DFT results

Q: What does GGA-PBEsol give for a Sn_Ag[0] center in tetragonal AgSn4Sb5 (I4/mmm, No. 139) (50-atom supercell, referenced to the pure elements)?
A: The energy of formation is -0.62 eV.

Q: What does SOGGA11 give for a Ba_i[0] center in tetragonal BaSr15 (P4/mmm, No. 123) (Sr-rich environment, 32 atoms per supercell) (remark: doubtful: it includes the strain energy of another functional's geometry)?
A: The energy of formation is 1.51 eV.

Q: What does SevenNet-0 (machine-learned potential) give for a V_Zr[0] center (next to 2 Sc and 9 Zr) in orthorhombic ScZr7 (Immm, No. 71) (Zr-rich environment, 24 atoms per supercell)?
A: The energy of formation is 0.88 eV.

Task: estimate the optB88-vdW result for a neutral N interstitial in TiW3N4 (Imm2) (32-atom cell, from the pure elements) (remark: doubtful: it includes the strain energy of another functional's geometry).
Answer: energy of formation 4.21 eV